Computed values

amorphous indium gallium zinc oxide with an atomic ratio of In:Ga:Zn = 1:3:2, O atom (bonded to 3 Ga; 2.40 Å from the defect) at an O vacancy holding one H (charge +1; as H on metal; the missing O was bonded to 2 In and 1 Ga; nearest metals Ga at 1.8 Å, In at 2.1 Å, In at 2.2 Å, Ga at 3.1 Å and Ga at 3.2 Å); r²SCAN (remark: not checked against measurements; a learned potential made the glass; without the cell's charged background, about 0.2 eV higher per unit of positive charge; with the core hole its sign may differ); initial-state chemical shift of the O 1s binding energy from its mean in the defect-free film 0.59 eV; O 1s binding energy shift without final-state effects, relative to the same atom in the absence of the defect 0.50 eV
bare Cu(111) surface, reaction [C4H10N]* + HfCl4 → Cl* + [C4H10N]HfCl3 at a full inhibitor layer of butylamine (bound by BuNH2 → C4H10N* + ½ H2; 6.1 per nm²), less one molecule per cell,, A = 1.48 nm², P = 10 Pa; transition-state theory on r²SCAN+rVV10 (remark: not checked against measurements; from a constrained structure, not a true saddle; the top may be a constrained point on the way into the layer; with estimated vibrations); E$_{a}$(from adsorbed state, 250 °C) in the Arrhenius rate law 0.54 eV; log₁₀ of the Arrhenius prefactor for the surface reaction starting from the adsorbed state, in s⁻¹, at 250 °C 12.7; log10[k(250 °C)/s⁻¹] for the adsorbed precursor state reacting 7.6; common logarithm of the rate coefficient for the reverse process (per second) at 250 °C 1.9; log10 γ (γ = reaction probability per collision) at 250 °C -5.6
α-cristobalite SiO$_{2}$(101) at a single-silanol coverage of 4.9 groups/nm², etch step (*O)HfF3 + HCl(g) → *OH + HfClF3(g) (HCl breaking the last Hf-O back bond; once the site has reacted with 2 HF; Hf in place of the reacting Si atom; the site also has a dative bond to *OH), simulation box with 1.63 nm² in-plane area; HSE06-D3(BJ)//r²SCAN+rVV10 with a ωB97M-V cluster correction (remark: not checked against measurements; the reference surface relaxed to a lower form); energy of adsorption before reaction (negative = favourable) -0.30 eV; net energy change from isolated reactants to isolated products 1.32 eV
C (Fd-3m), Co on C's site, charge +1, no free-carrier scattering, 1e20 defects/cm³; r²SCAN + T-matrix and Boltzmann transport (remark: this method missed its lab check on dopants that give free carriers); phonon thermal conductivity k$_{ph}$ at 300 K for a Casimir length of 20 nm 63.9 W/m-K; phonon thermal conductivity k$_{ph}$ at 300 K for a Casimir length of 100 nm 177 W/m-K; phonon thermal conductivity k$_{ph}$ at 300 K for a Casimir length of 1000 nm 348 W/m-K
C$_{2}$H$_{5}$ transfer from adsorbed Al(Me-amd)(C$_{2}$H$_{5}$) to the Al/Ir-terminated IrAl(110) surface to form adsorbed Al(Me-amd), Me-amd: N,N'-dimethylacetamidinate; harmonic transition-state theory on rev-vdW-DF2 (remark: this method missed its lab check on barriers; an earlier saddle may be higher); log₁₀ of the forward rate constant k$_{f}$ (s⁻¹) at 200 °C 10.4; log₁₀ of the forward rate constant k$_{f}$ (s⁻¹) at 300 °C 11.2; log₁₀ of the forward rate constant k$_{f}$ (s⁻¹) at 400 °C 11.7; log10 of the reverse reaction rate per site in s⁻¹ at unit coverages and 300 °C 6.1
bare Ru(0001) surface, tricarbonyl(2,3-dimethylbutadiene)ruthenium adsorbed on a full inhibitor layer of butanal (bound by butanal → C4H7O* + ½ H2; 3.8 per nm²), 1.57 nm² of surface per supercell; transition-state theory on optB88-vdW//r²SCAN+rVV10 (remark: not checked against measurements; with estimated vibrations); lg(k$_{des}$/s⁻¹), molecular desorption, T = 150 °C 10.8; lg(k$_{des}$/s⁻¹), molecular desorption, T = 250 °C 12.3
amorphous indium gallium zinc oxide with an atomic ratio of In:Ga:Zn = 5:1:6, O atom (neighbours Zn at 1.96 Å (which has 4 O), Ga at 1.99 Å (3 O), Zn at 2.00 Å (4 O), Zn at 2.09 Å (4 O); 3.05 Å from the defect) at an O vacancy (charge 0; the missing O was bonded to 1 In, 1 Ga and 1 Zn; nearest metals Ga at 1.5 Å, Zn at 1.7 Å, In at 2.4 Å, Zn at 3.2 Å and In at 3.7 Å); r²SCAN ΔSCF (remark: not checked against measurements; a learned potential made the glass); O 1s binding energy relative to the average for oxygen in the defect-free film 0.25 eV
gaseous butylphosphonic acid (BuPO3H2), O atom (bonded to H and P; one of 2 alike), isolated molecule; r²SCAN on r²SCAN+rVV10 geometries; ground-state QTAIM charge of O -1.41 e; net Bader charge of the core-ionized oxygen atom, core-hole charge included -0.85 e
AlCl3 on beta-Si3N4 (0001) having 6.0 NH2/nm² plus 6.0 NH/nm², 0.67 intact molecules per nm²; RPA@PBEsol//r²SCAN+rVV10 (remark: not checked against measurements; counts from the monomer, though the vapour can be largely dimers); adsorption energy (negative if bound) -2.17 eV
Ta_6 cluster adsorbed on Mo(110), no chemical reaction with the support; PBEsol (remark: the same calculation in r2SCAN+rVV10 missed its lab check); energy of the heaped or upright form less the flat-lying form 1.31 eV
heterostructure of monolayer GaS on polar monolayer CuInP$_{2}$S$_{6}$, √3×√3 GaS on the Cu side of the 1×1 polar layer, rotated 30°, polar layer strained to match and polarized toward the interface; HSE06 on r²SCAN+rVV10 geometries (remark: not checked against measurements); valence band offset (VBO) of GaS measured upward from the polar layer's valence band edge -0.155 eV; valence band edge E$_{v}$ of GaS referenced to the vacuum level beneath the polar layer -7.285 eV; conduction-band offset (CBO) of GaS with respect to the polar layer 0.269 eV; vacuum-aligned CBM of GaS (vacuum reference below the polar layer) -4.170 eV
fluorinated m-ZrO$_{2}$($\bar{1}$11) with 18.0 F/nm², reaction ZrCl2* + F* + HCl(g) → ZrCl3* + HF(g) at a top Zr atom (originally bonded to already come out onto the surface, 6.4 Å from its site, and has 6 F), reconstructed surface, 1.33 nm² cell; HSE06-D3(BJ)//r²SCAN+rVV10 (remark: not checked against measurements; the surface has many rebuilt forms, and lower ones may exist; the surface is metastable, as it has a lower form); reaction energy of the ligand's uptake 0.15 eV
[Si(C$_{2}$O$_{4}$)(OH)$_{3}$]− in water, trigonal bipyramidal, singlet, ligand bound by 2 carboxyl O; ligand, in any protonation state: oxalate; ωB97M-V/SMD//B3LYP-D4 with no outer waters; smallest Wiberg bond index for carboxy O atoms bound to Si 0.40; maximum Si–O(carboxyl) Wiberg bond index (WBI) 0.53; smallest WBI between Si and coordinated OH⁻ 0.64; largest Si–O(hydroxo) Wiberg bond index 0.72
amorphous indium gallium zinc oxide with an atomic ratio of In:Ga:Zn = 2:1:1, In atom (bonded to 5 O; 2.54 Å from the defect) at interstitial H (charge +1; as a hydroxyl; nearest metals Zn at 2.5 Å, In at 2.5 Å, In at 2.6 Å, Ga at 2.7 Å and In at 3.1 Å); HSE06 on r²SCAN geometries (remark: such values missed their lab check, which had only other elements; a learned potential made the glass); ¹¹⁵In quadrupole coupling C_Q (eQV_zz/h) -216 MHz
molecular O$_{2}$ interstitial defect in a-Ga$_{2}$O$_{3}$, void-adjacent site whose q = 0 configuration is triplet O$_{2}$ with neither O metal-bound; HISS (remark: a learned potential made the glass; not checked against measurements, and a related check on crystals missed; one site in one model); (0/-2) transition level below the conduction band 1.49 eV; (0/-1) acceptor level below the conduction band 0.77 eV; (-1/-2) double acceptor level below the conduction band 2.21 eV
the gas-phase dissociation Sn(acac) → Sn + acac, acac: acetylacetonato; CCSD(T)//ωB97X-D3(BJ) (remark: not checked against measurements; an atom's spin-orbit lowering may be too small); D_0 3.55 eV